Simulation summary

HSE06 on r²SCAN geometries gives an extra Ga atom in organosilicate glass (SiCOH) with one methyl group to each Si (mean over cells' lowest sites) (remark: not checked against measurements; the glass is a bond-switching model; inside a band) a (2+/1+) double donor level above the valence band of -0.01 eV. ωB97M-V/SMD//B3LYP-D4 predicts that the aqueous cleavage of the Si-Cl bond of SiCl3-Cl by acid hydrolysis with H3O⁺ (3 further explicit waters, etchant at 1 mol/L, an alternative to the lowest path found, associative path) (remark: this method missed its lab check; probably too high, as the hydronium must stay beside the bond) has an effective activation Gibbs energy at 25 °C (maximum rise above the lowest preceding minimum, reactants included) of 87.7 kJ mol⁻¹. r²SCAN+rVV10 gives the reaction Si-H* + SiH3Cl → Si-Cl* + SiH4 on Si(100)-(2×1), with one H on each dimer atom (1.18 nm² cell) a d$_{TS}$(Si–Cl) of the bond formed in the reaction of 2.66 Å, a d$_{TS}$(Si–H) of the bond formed in the reaction of 1.62 Å, a Si–H separation at the saddle point for the bond that breaks of 1.66 Å, a Si–Cl separation at the saddle point for the bond that breaks of 2.48 Å, a minimum possible magnitude of the transition state's imaginary frequency of 253 cm-1 and a ΔE$_{ZPE}$ of the transition state with respect to the isolated reactants of -0.01 eV. LC-ωPBE-D3(BJ)/SMD//B3LYP-D4 gives the aqueous cleavage of the Si-H bond of Si-H at a corner of a ten-atom cage cut from silicon and capped with H, as on a (111) face (a cluster model of silicon) by water (3 further explicit waters, in pure water, associative path) (remark: this method missed its lab check) a Gibbs energy change ΔG for forming the prereaction complex from the separated reactants at 25 °C of 17.0 kJ mol⁻¹, a ΔG(separated reactants → intermediate adduct) at 25 °C of 126.2 kJ mol⁻¹, a G(TS2) − G(separated reactants) for Si–H cleavage with 2 H transfers at 25 °C of 152.5 kJ mol⁻¹ and a relative Gibbs energy of the post-reaction complex (25 °C, separated reactants as zero) of -20.4 kJ mol⁻¹. HSE06 on r²SCAN geometries predicts that an In atom (neighbours O at 2.12, 2.16, 2.20, 2.23 and 2.25 Å; nearest metal Ga at 3.04 Å; 2.1 Å from the defect) with the most spin in its sphere at an O vacancy (charge +1; the missing O was bonded to 1 In and 2 Ga; nearest metals Ga at 2.0 Å, In at 2.1 Å, Ga at 2.6 Å, Ga at 2.9 Å and In at 3.6 Å) in amorphous In-Ga oxide (In:Ga = 2:1) (remark: a learned potential made the glass; the structure isn't a minimum in HSE06; it may ionize in a larger cell; this form is never the stable one in HSE06) has a local s spin magnetization inside the PAW sphere of 0.090 electrons, a p component of the local spin magnetization in the PAW sphere of 0.044 electrons and a d contribution to the atomic spin moment inside the PAW sphere of 0.010 electrons. r²SCAN+rVV10 gives wurtzite AlN with 4.17% Zn and 4.17% Ge on the cation sublattice (stress-free, one quasi-random Al44Zn2Ge2N48 cell) (remark: the same calculation in HSE06 missed its lab check) a calculated bandgap (counting any defect levels) of 4.11 eV. r²SCAN + Boltzmann transport with a constant mean free path predicts that PbNbS$_{2}$ (space group P6$_{3}$/mmc) (r2SCAN structure) (remark: this method missed its lab check; so anisotropic that a polycrystal's value can lie far from the mean) has a normal Hall coefficient at 295 K (low field along a, negative for n-type conduction) of 11.2 ×10⁻¹⁰ m³/C, a R$_{H}$ (ordinary, B → 0, B ∥ c, T = 295 K, negative if electron-like) of 7.40 ×10⁻¹⁰ m³/C and an ordinary Hall effect (OHE) coefficient averaged over orientations at 295 K (weak field, negative for electrons) of 9.92 ×10⁻¹⁰ m³/C. optB88-vdW//rev-vdW-DF2 gives CCHCH(O)CHC* dissociation into CCHCHO* and CHC* on Ir(111) (remark: not checked against measurements) a reaction energy with each species adsorbed separately of 0.09 eV. ωB97X-D3(BJ) gives gaseous Mg(SH)2⁺ (doublet, cation of: bis(sulfanyl)magnesium) a r(Mg-S) (center to ligand) of 2.312 Å and an angle S-Mg-S of 81 °. rev-vdW-DF2 gives Re on W's site beside O on Se's site in free-standing monolayer 2H-WSe2 (remark: such values missed their lab check) a (1+/0) donor level above the valence band of 0.88 eV, a (1+/0) donor level below the conduction band of 0.72 eV, a (+1/0) transition level referenced to vacuum of -4.43 eV, a (0/1−) acceptor level above the valence band of 1.64 eV, a (0/1−) acceptor level below the conduction band of -0.04 eV and a (0/-1) transition level referenced to vacuum of -3.68 eV. PBE0-D3(BJ) predicts that the gas-phase reaction PH2(NMe2) → PH3 + MeN=CH2 has an absolute value of the TS imaginary frequency of 1105 cm-1, a d(C-H) of the breaking bond in the transition state of 1.289 Å, a d(P-N) of the breaking bond in the transition state of 2.433 Å and a r‡(P···H), forming of 1.772 Å. r²SCAN+rVV10 predicts that Ir single atom on defective free-standing 1H-WS$_{2}$ monolayer with a seven-atom vacancy (1 W + its 6 S neighbours) (remark: not checked against measurements; the empty opening is metastable; the atom falls into the opening, which then holds it; leaving the opening costs more) has an E$_{b}$ for penetration through the sheet, from the landing site of 0.00 eV. HSE06 gives vacancy-compensated Sm-doped Hf$_{0.5}$Zr$_{0.5}$O$_{2}$ (monoclinic, P21/c) with 18.8% Sm on cation sites and 4.69% vacancies on O sites (stress-free, one quasi-random Hf13Zr13Sm6O61 cell) (remark: not checked against measurements) a smallest of the three pseudocubic lattice parameters of 5.230 Å, a second-longest pseudocubic lattice parameter of 5.237 Å and a longest pseudocubic lattice parameter of 5.367 Å. CCSD(T)//ωB97X-D3(BJ) predicts that gaseous SiH3(Me-amd) (name: (N,N'-dimethylacetamidinato)silane) (remark: not checked against measurements; the ion is at best metastable) has a vertical electron detachment energy of the anion of 0.68 eV. r²SCAN gives Si on Ga's site next to a vacancy of Ga in InGaZnO4 (space group P2/m) (Ga and Zn ordered in rows, charge -2, atom: Si with 4 O at 1.60 to 1.68 Å, part of the defect) a ground-state Bader charge of Si of 3.20 e. ωB97M-V without VV10//ωB97X-D3(BJ) predicts that gaseous ZrClBr2 (name: dibromochlorozirconium) has a permanent electric dipole moment of 0.04 D. RPBE//rev-vdW-DF2 predicts that CHNH(a) → CH(a) + NH(a), CoAl(110), Al/Co termination has an activation energy from the adsorbed reactant of 0.97 eV. r²SCAN predicts that O at the N position in wurtzite aluminium nitride (space group P6$_{3}$mc) (charge -1) has a net Bader charge of one aluminum atom located 1.7 Å from the centre of the defect of 2.41 e, an average net Bader charge of 2 aluminum atoms at a distance of 1.8 Å from the defect centre of 2.37 e, an average net Bader charge of 3 nitrogen atoms at a distance of 2.6 Å from the defect centre of -2.39 e, a net Bader charge of one nitrogen atom located 2.7 Å from the centre of the defect of -2.40 e, an Al QTAIM charge (single atom, 2.8 Å from the defect centre, lower-valued of 2 site types there) of 1.25 e and a q$_{Bader}$(Al) at 2.8 Å from the defect centre (mean of 2 atoms, higher-valued of 2 distinct sets there) of 2.40 e. scalar-relativistic r²SCAN predicts that a single gas-phase pair of neutral He and Ni atoms (lowest electronic state found, spin-unrestricted) has an expectation value of the total spin-squared operator S² at r = 0.25 Å of 0.00, an expectation value of the total spin-squared operator S² at r = 0.3 Å of 0.00, an expectation value of the total spin-squared operator S² at r = 0.35 Å of 0.00, an expectation value of the total spin-squared operator S² at r = 0.4 Å of 0.00, an expectation value of the total spin-squared operator S² at r = 0.45 Å of 0.00 and an expectation value of the total spin-squared operator S² at r = 0.5 Å of 0.00. transition-state theory on ωB97M-V//r²SCAN+rVV10 predicts that the reaction O-H* + Hf(NEtMe)4 → O-Hf(NEtMe)3* + HNEtMe (Hf(NEtMe)4 = tetrakis(ethylmethylamido)hafnium) at a full inhibitor layer of (dimethylamino)trimethylsilane (bound by SiMe3(NMe2) + H* → SiC3H9* + C2H7N; 2.8 per nm²) on amorphous SiO2 with 4.1 OH per nm² (1.45 nm² cell, gas at 10 Pa) (remark: not checked against measurements; an unconfirmed saddle; one patch of a glass that a learned potential made; the separated products may be too high; the slab has a lower form; with estimated vibrations) has a log10(net TOF / s⁻¹) at 150 °C, without competing reactions of -17.8, a log10(net TOF / s⁻¹) at 250 °C, without competing reactions of -16.0 and a log10(net TOF / s⁻¹) at 350 °C, without competing reactions of -14.6. LAK on r²SCAN geometries predicts that an In atom (bonded to 6 O; to 5 O without the defect; 3.46 Å from the defect) at interstitial H (charge -1; as a hydroxyl; nearest metals Zn at 2.4 Å, Zn at 2.5 Å, Zn at 2.5 Å, Ga at 2.7 Å and In at 2.8 Å) in amorphous InGaZnO_x (In/Ga/Zn molar ratio 5/1/6) (remark: such values missed their lab check, which had only other elements; a learned potential made the glass; it may ionize in a larger cell; metals trap two of the electrons, and in HSE06 such forms are almost never as stable as charge +1; includes a lasting rearrangement of the glass) has a ¹¹⁵In NQCC (C_Q) of 259 MHz. LC-ωPBE-D3(BJ)/SMD//B3LYP-D4 predicts that the aqueous cleavage of the Si-O bond of Si(OH)3-OAl(OH)3⁻ (a cluster model of a silicate of Al) by water (3 further explicit waters, in pure water, an alternative to the lowest path found, associative path) (remark: this method missed its lab check; the metal has fewer neighbors than in many solids, so may react far more easily than its film; the metal may hold too few waters; forms with a further bridge, which can be much lower, were left out) has an effective activation Gibbs energy at 25 °C (maximum rise above the lowest preceding minimum, reactants included) of 110.7 kJ mol⁻¹. scalar-relativistic PBE0 predicts that a single gas-phase pair of neutral H and Cu atoms (lowest electronic state found, head-on collision, by centre-of-mass energy) (remark: not checked against measurements) has a distance of closest approach at 1000 eV of 0.1584 Å and a distance of closest approach at 3000 eV of 0.0796 Å. ωB97M-V//ωB97X-D3(BJ) gives the gas-phase reaction MoOF4 + Si(NH2)3 → MoOF3 + SiF(NH2)3 (second reactant: a molecular model of a K centre, which is a threefold Si with an unpaired electron; surface modeled: silicon nitride) (remark: not checked against measurements; the pair has a much lower bound form, so the molecule may stay on the site instead) a ΔH$_{r}$(T = 298 K) of -276.6 kJ mol⁻¹, a Gibbs free energy of reaction at 100 °C and 1 bar of -285.3 kJ mol⁻¹, a Gibbs free energy of reaction at 200 °C and 1 bar of -287.4 kJ mol⁻¹, a Gibbs free energy of reaction at 300 °C and 1 bar of -289.4 kJ mol⁻¹ and a Gibbs free energy of reaction at 400 °C and 1 bar of -291.3 kJ mol⁻¹. r²SCAN gives a regular Zn-O bond near the interface of amorphous HfO2 on amorphous InGaZnO4 (0.4 Å into the amorphous HfO2 from interface 1, total charge 0, reaction: among the atoms of Zn-O + HF, a step that breaks Ga-O, Ga-O, Zn-O, Zn-O, O-H, Hf-O and Hf-O and forms Zn-O, O-H and Hf-O) (remark: one path at one site in one model; a more direct path may be much lower; more than one step, with one saddle converged; only H's modes are counted, with one too many at the saddle; not checked against measurements) a zero-point energy of the transition state minus that of the reactant state, with hydrogen of -0.077 eV, a ZPE correction to the forward barrier (D) of -0.054 eV, a ΔE$_{ZPE}$,rev (H) of -0.075 eV, a zero-point vibrational energy correction to the reverse activation barrier, deuterium isotope of -0.053 eV, a ZPE correction to the reaction energy (H) of -0.001 eV and a ΔE$_{ZPE}$ (reaction, D) of -0.001 eV. transition-state theory on optB88-vdW//r²SCAN+rVV10 (no better than guessing on published processes) predicts that the initial uptake of tricarbonyl(trimethylenemethane)ruthenium after the inhibitor iodoethane (100 Pa; a full layer wherever it stays) on bare Ru(0001) vs. methylated amorphous SiO$_{2}$ standing in for SiOCH, σ(Si-CH$_{3}$) = 2.8 nm⁻², σ(OH) = 1.4 nm⁻² (precursor at 10 Pa) (remark: r2SCAN+rVV10 missed its lab check on sticking probabilities; first steps on ideal surfaces, not a film's selectivity; one patch of a glass that a learned potential made; the limits are for a further step that takes 1 s or no time; the slab may have a lower form; this approach missed its lab check on selectivity; uptake on Ru(0001) is rough; uptake on SiOCH may be too low) has a lower limit of log_10[R$_{uptake}$(Ru(0001))/R$_{uptake}$(SiOCH)] at 250 °C of -2.5, a lower limit of log_10[R$_{uptake}$(Ru(0001))/R$_{uptake}$(SiOCH)] at 350 °C of -3.9, an upper end of the range of log10(rate on Ru(0001) / rate on SiOCH) for uptake at 250 °C of -0.9 and an upper end of the range of log10(rate on Ru(0001) / rate on SiOCH) for uptake at 350 °C of 1.8. HSE06 on r²SCAN geometries gives an ordered alloy with Ga on 1 of 16 C sites in C (space group Fd-3m) (neutral C15Ga cell of symmetry F-43m, in shear on (111) along [11-2], other stresses relaxed) (remark: on a coarse k-mesh that may miss the band edges) a bandgap between the highest occupied and lowest unoccupied states at the maximum of the r2SCAN stress–strain curve (zero if the guest species contributes free carriers) of 0.00 eV. r²SCAN+rVV10//rev-vdW-DF2 predicts that the reaction MoF6* → MoF5* + F* on Mo(110) precovered with 10.7 F per nm² (1.12 nm² cell) (remark: the same calculation in rev-vdW-DF2 missed its lab check on clean surfaces' barriers; the layer has a lower arrangement that the search missed; the layer rearranges into a higher form than its reference, and a lower one may exist; DFT didn't follow the whole path; the clean surface's value is doubtful) has a change in apparent activation energy relative to the clean surface, both measured from the gas phase of 0.58 eV. a collision-limit estimate on ωB97M-V//PBE0-D3(BJ) with Lindemann falloff gives the gas-phase reaction Si3H8 → SiH3SiH2 + SiH3 (remark: not checked against measurements) a log10 of the upper limit to the rate constant in s⁻¹ at 300 °C in 100 Pa of N$_{2}$ of -10.2. DD-PBE0 predicts that Cl_O in amorphous In-Ga-Zn-O (In:Ga:Zn = 1:2:1) (at an O site originally bonded to Zn at 1.99 Å, In at 2.16 Å, Ga at 2.18 Å, In at 2.23 Å) (remark: a learned potential made the glass; not checked against measurements; one site in one model) has a reaction energy E$_{r}$ for occupying the vacant O site from ½Cl$_{2}$ (charge state going from 0 to +1, electron chemical potential at the CBM, negative if downhill) of -1.21 eV and a reaction energy E$_{r}$ for occupying the vacant O site from ½Cl$_{2}$ (charge state going from +2 to +1, electron chemical potential at the CBM, negative if downhill) of -2.86 eV. DD-r²SCAN predicts that the B-B pair (B$_{C}$–B$_{C}$) in 4H-carborundum (space group P6$_{3}$mc) (in its lowest form at each charge) (remark: not checked against measurements) has a lowest principal value of the defect elastic dipole, q = +1, Fermi energy at the valence-band maximum (expansion positive) of -1.4 eV, a middle of the three eigenvalues of the elastic dipole P, charge state q = +1, Fermi level pinned at the VBM, P > 0 for expansion of 17.0 eV and a maximum principal elastic dipole, charge +1, E$_{F}$ − E$_{VBM}$ = 0 (positive for expansion) of 22.4 eV. PBE0-D3(BJ)//ωB97X-D3(BJ) predicts that the gas-phase dissociative electron attachment e⁻ + CF2=CFCH=CH2 → C2F3 + C2H3⁻ (parent molecule: 1,1,2-trifluoro-1,3-butadiene) (remark: not checked against measurements) has a 0 K thermochemical threshold energy of 4.74 eV.